DFT results

rutile SnO2, pair made of Zn incorporated on the Sn sublattice and Ta incorporated on the Sn sublattice, charge 0, spin 1/2, about Cs symmetry, nucleus: Sn with 6 O at 2.00 to 2.17 Å, 2.17 Å from the atom with the most spin
functional: DD-PBE0 on HSE06 geometries
remark: the isotropic part lacks core polarization
isotropic ¹¹⁹Sn hyperfine coupling constant A_iso: 116 MHz
A_dip(¹¹⁹Sn) (A∥ = A_iso + 2A_dip): 6.18 MHz